First-principles data

W substituting for Al at the (211) twin boundary in θ-CuAl2, substituting for Al 0.8 Å from the boundary plane, one solute atom per 0.74 nm² | r2SCAN (remark: not checked against measurements) | impurity segregation energy with respect to a substitutional lattice site in bulk CuAl2 (negative if bound) -0.33 eV